Crystal; Symmetry; System; Method; Remark; Result
bare RuAl(110); -; "F atom (in F3Si; bonded to Si, and to Ru of the surface) of reacted SiF4 (split into F3Si (on Ru) and F (on Al and Ru)), coverage 1.00 per nm²"; r2SCAN ΔSCF on r2SCAN+rVV10 geometries; "not checked against measurements; other products may be lower"; "core-level F 1s binding-energy shift (relative to F bonded to Si in gaseous SiF4, after adding the adsorbate-free surface's work function) -4.59 eV; initial-state part of the F 1s shift (relative to F bonded to Si in gaseous SiF4, after adding the adsorbate-free surface's work function) -1.06 eV; final-state (screening) part of the F 1s shift (relative to F bonded to Si in gaseous SiF4, after adding the adsorbate-free surface's work function) -3.53 eV"
bare amorphous InGaZnO4; -; "Si atom (in C6H16NSi; bonded to 2 H and N, and to O of the surface) of reacted SiH3(NiPr2) (split into C6H16NSi (on Ga and O) and H (on Zn)), coverage 0.86 per nm²"; PBEsol ΔSCF on r2SCAN+rVV10 geometries; "not checked against measurements; one small patch, and a learned potential made the glass; other products may be lower"; core-level Si 2p3/2 binding-energy shift (relative to Si bonded to 3 H and N in gaseous SiH3(NiPr2)) 1.09 eV
amorphous In-Ga-Zn-O (In:Ga:Zn = 3:1:2); -; "H atom (neighbours Ga at 1.59 Å (which has 3 O), In at 2.29 Å (4 O); nearest O at 2.61 and 2.75 Å) at an O vacancy holding two H (charge 0; as two H on metals; the missing O was bonded to 2 In and 1 Ga; nearest metals Ga at 1.8 Å, In at 2.1 Å, In at 2.4 Å, Ga at 3.4 Å and Zn at 3.5 Å)"; LAK on r2SCAN geometries; "such values missed their lab check, which had only other elements; a learned potential made the glass"; "quadrupole coupling C_Q of ²H 0.075 MHz; field-gradient asymmetry η 0.19"
loss of the CH3NC(CH3)NCH2 ligand from Ru(CH3NC(CH3)NCH2)* to the Ru(0001) surface, leaving Ru*; -; -; optB88-vdW//rev-vdW-DF2; the same calculation in rev-vdW-DF2 missed its lab check; activation barrier from the adsorbed reactant 0.45 eV
Si in place of one Co atom 0.1 Å below the Co/Si-terminated CoSi(100) surface; -; -; r2SCAN+rVV10 on rescaled rev-vdW-DF2 geometries; "the same calculation in rev-vdW-DF2 missed its lab check on pure metals; the slab may have a lower magnetic state; the clean slab may be magnetic; run without spin, though it may be magnetic"; substitution energy (Si taken from solid Si, Co returned to ferromagnetic solid Co) 0.39 eV
gaseous MoO2Cl2(py)⁻; -; doublet, anion of: dichlorodioxo(pyridine)molybdenum; ωB97X-D3(BJ); -; "Hirshfeld spin population on each O atom 0.06; Hirshfeld spin population on each Cl atom 0.05; Hirshfeld spin population on the pyridine ligand 0.04"
interstitial Cl in a non-crystalline In-Ga-Zn mixed oxide (In:Ga:Zn = 1:1:2 by moles of metal); -; site optimized at q = -1 to chloride, Cl bound to Zn neighbors at 2.25 Å, 2.37 Å and 2.55 Å, εF at the CBM, Cl chemical potential from ½Cl2; HSE06 (relaxed in HSE06); "a learned potential made the glass; not checked against measurements; one site in one model"; formation energy (charge -1) -0.64 eV
the gas-phase dissociation Co(CO)(NO)(PF3)⁺ → Co(NO)(PF3) + CO⁺; -; -; ωB97M-V//ωB97X-D3(BJ); "not checked against measurements; spin-contaminated"; dissociation energy at 0 K 8.23 eV
reaction C2H4* → 2 CH2* on Si-terminated hexagonal MoSi2(10-11); -; -; optB88-vdW//rev-vdW-DF2; not checked against measurements; reaction energy (each species adsorbed separately) -0.15 eV
wurtzite GaN alloyed with Mg and Ti at 25% and 25% of the cation sites, respectively; -; unstressed, disorder represented by a single Ga24Mg12Ti12N48 quasirandom cell; hybrid DFT (HSE06); not checked against measurements; electromechanical coupling kt² 5.6 %
an extra Ir atom in amorphous Mo2C; -; relaxed from the largest voids, mean over sites; DFT (r2SCAN); "this method missed its lab check; a learned potential made the glass; other atoms move most in some hops; single hops understate the barrier to diffusion"; "barrier of the easiest single hop 2.19 eV; solution energy at the easiest hop's saddle (against bulk Ir) 3.00 eV"
sulfur adatom on copper (111); -; -; RPBE; not checked against measurements; adsorption energy from the free atom (negative if bound) -3.938 eV
gaseous Rh(CH2CHCH2)2(N(CH3)2); -; -; ωB97X-D3(BJ); -; dipole moment 1.62 D
non-crystalline In-Zn oxide of metal composition In:Zn = 5:1; -; "In atom (neighbours O at 2.11, 2.13, 2.14, 2.19 and 2.24 Å; H at 1.92 Å; nearest metal In at 3.07 Å; 1.92 Å from the defect) at interstitial H (charge -1; as H on metal; nearest metals In at 1.9 Å, In at 1.9 Å, In at 2.1 Å, In at 3.0 Å and In at 3.2 Å)"; HSE06 on r2SCAN geometries; "such values missed their lab check, which had only other elements; a learned potential made the glass; usually not the lowest form at this charge"; "quadrupole coupling C_Q of ¹¹⁵In 132 MHz; field-gradient asymmetry η 0.50"
N dangling bond (backed by two Si) near the interface of nitrided SiO2 on Si0.75Ge0.25(110) strained to Si; -; 0.2 Å from interface 2 on the Si0.75Ge0.25 side; hybrid DFT (HSE06); "one site in one model; the defect moves or rebonds away from this site; this method missed its lab check"; isotropic Si-29 hyperfine coupling of the atom with the most spin (charge state 0) -308.1 MHz
RhSi; Pnma; Rh-rich by 0.2 at.%; PBEsol + transition-state theory with r2SCAN vibrations; "the same calculation in r2SCAN missed its lab check on diffusion in compounds; a lower path may exist"; "Arrhenius activation energy at 300 °C of the net-transport (not tracer) diffusivity of Rh (along b) 1.10 eV; log10 of the net-transport (not tracer) diffusivity of Rh in cm²/s at 100 °C (along b) -22.0; log10 of the net-transport (not tracer) diffusivity of Rh in cm²/s at 300 °C (along b) -16.8; log10 of the net-transport (not tracer) diffusivity of Rh in cm²/s at 400 °C (along b) -15.4"
Ta; Im-3m; vacancy-mediated Ag diffusion, Ta-site substitutional–vacancy pair, vacancy also on the Ta site; PBEsol on r2SCAN geometries; the same calculation in r2SCAN missed its lab check on differences between solutes; "activation energy of diffusion with equilibrium vacancies 4.00 eV; activation energy of diffusion at a fixed vacancy concentration 0.73 eV"
H-capped silicon (100)-(2×1) surface, one H on each atom of the dimers; -; reaction Si-H* + Hacac → Si-acac* + H2 (Hacac = acetylacetone (enol)), 1.18 nm² supercell, gas pressure 10 Pa; transition-state theory on r2SCAN+rVV10; "this method missed its lab check on sticking probabilities; a higher saddle may lie on the way"; "log10 of the net rate per site in s⁻¹, ignoring competing reactions (150 °C) -11.0; log10 of the net rate per site in s⁻¹, ignoring competing reactions (250 °C) -9.0; log10 of the net rate per site in s⁻¹, ignoring competing reactions (350 °C) -7.6; log10 of the net rate per site in s⁻¹, ignoring competing reactions (450 °C) -6.6"
α-cristobalite SiO2(101) with 4.9 single silanols per nm²; -; "etch step (*O)SiF3 + HBr(g) → *OH + SiBrF3(g) (HBr breaking the last Si-O back bond; once the site has reacted with 2 HF), 1.63 nm² cell"; r2SCAN+rVV10; not checked against measurements; "reaction energy (from the separated reactants to the separated products) 0.46 eV; reaction energy (from the separated reactants to the adsorbed products, before desorption) 0.04 eV; desorption energy of the gaseous product 0.42 eV"
gas-phase dissociative ionization e⁻ + HfMe(OMe) → Hf(OMe)⁺ + CH3 + 2 e⁻; -; -; r2SCAN-D4//ωB97X-D3(BJ); not checked against measurements; thermochemical threshold energy at 0 K 8.74 eV
Au3In2; P-3m1; crystal structure from r2SCAN; hybrid DFT (HSE06); the lattice has imaginary phonons at 295 K in one or more functionals; "ballistic conductance per area (across the (0001) plane) 0.484 ×10¹⁵ S/m²; ballistic conductance per area (across the (10-10) plane) 0.592 ×10¹⁵ S/m²; ballistic conductance per area (across the (11-20) plane) 0.575 ×10¹⁵ S/m²; ballistic conductance per area (across the (10-11) plane) 0.579 ×10¹⁵ S/m²"
gas-phase electron-impact dissociative ionization Rh(CO)(N2) + e⁻ → CO⁺ + Rh(N2) + 2e⁻; -; -; PBE0-D3(BJ)//ωB97X-D3(BJ); not checked against measurements; thermochemical threshold energy at 0 K 16.16 eV
Y–O bond cleavage in the yttrium silicate cluster model Y(OH)2(H2O)–OSi(OH)3 by aqueous H2O2 with the reagent's O–O bond left intact; -; 3 additional explicit water molecules, 1 M etchant, pathway in which the metal first binds the incoming group; PBE0-D3(BJ)/SMD//B3LYP-D4; "this method missed its lab check; the metal has fewer neighbors than in many solids, so may react far more easily than its film; the metal may hold too few waters; ωB97M-V's barriers on metals are below measured ones; forms with a further bridge, which can be much lower, were left out"; "Gibbs energy barrier at 25 °C (largest rise from the reactants or any minimum reached first, even off the path) 46.2 kJ/mol; log10 of the Eyring rate per bond in s⁻¹ (25 °C, 1 mol/L of etchant) 4.7"
N substituting for O near the a-Al2O3/a-InGaZnO4 interface; -; 2.5 Å from interface 1 on the amorphous InGaZnO4 side; hybrid DFT (HSE06); "one site in one model; the glass itself may hold the carrier; a nearby site is lower; a lower state of another sort isn't counted; includes a wider rearrangement of the stack; its depth differs with its charge; this method missed its lab check"; transition level above valence band of amorphous InGaZnO4 (+3/+2) 1.69 eV
beta-Si3N4; -; point defect Os_Si, charge 0, atom: N with 2 Si at 1.71 to 1.73 Å and 1 Os at 1.86 Å, 1.9 Å from the defect; PBEsol ΔSCF on r2SCAN geometries; such values missed their lab check; "core-level N 1s binding-energy shift (relative to the same site in the perfect crystal) 0.26 eV; core-level N 1s binding-energy shift (relative to the mean over N's sites in the perfect crystal) -0.03 eV"
gas-phase reaction Ge(NEt2)4 + HF → GeF(NEt2)3 + HNEt2; -; -; transition-state theory on ωB97M-V//PBE0-D3(BJ); "not checked against measurements; the reactants first form a complex; the barrier from the reactants' complex may be much higher"; "log10 of the rate per molecule in s⁻¹ under 100 Pa of the co-reactant (200 °C) 1.7; log10 of the rate per molecule in s⁻¹ under 100 Pa of the co-reactant (300 °C) 1.7; log10 of the rate per molecule in s⁻¹ under 100 Pa of the co-reactant (400 °C) 1.7"
gas-phase reaction AlCl2(OPh) → AlCl2 + OPh; -; -; ωB97M(2)//PBE0-D3(BJ); not checked against measurements; bond dissociation enthalpy at 298 K 401.6 kJ/mol
amorphous In-Ga-Zn-O (In:Ga:Zn = 10:1:1); -; "In atom (bonded to 6 O; 2.68 Å from the defect) at interstitial H (charge +1; as a hydroxyl; nearest metals Zn at 2.4 Å, In at 2.6 Å, Ga at 2.6 Å, In at 2.7 Å and In at 2.8 Å)"; LAK on r2SCAN geometries; "such values missed their lab check, which had only other elements; a learned potential made the glass"; quadrupole coupling C_Q of ¹¹⁵In 155 MHz
gas-phase dissociative ionization e⁻ + GaMe2(OAc) → GaMe2 + OAc⁺ (rearranged) + 2 e⁻; -; -; B2GP-PLYP-D3(BJ)//ωB97X-D3(BJ); not checked against measurements; thermochemical threshold energy at 0 K 12.66 eV
gaseous CuCl; -; name: copper monochloride; ωB97X-D3(BJ); -; "zero-point energy 0.025 eV; harmonic wavenumber 400 cm-1"
CCHCHC(C)C* → CCHCHCC* + C* on Ir(211); -; -; harmonic transition-state theory on optB88-vdW//rev-vdW-DF2; the same calculation in rev-vdW-DF2 missed its lab check on barriers; "log10 of the forward rate constant in s⁻¹ (200 °C) -2.2; log10 of the forward rate constant in s⁻¹ (300 °C) 0.6; log10 of the forward rate constant in s⁻¹ (400 °C) 2.6; log10 of the backward rate constant in s⁻¹ (300 °C, per site at unit coverages) 0.8"
the gas-phase dissociative ionization e⁻ + AsH2(NHMe) → AsH2⁺ + NHMe + 2 e⁻; -; -; r2SCAN-D4//ωB97X-D3(BJ); not checked against measurements; thermochemical threshold energy at 0 K 11.95 eV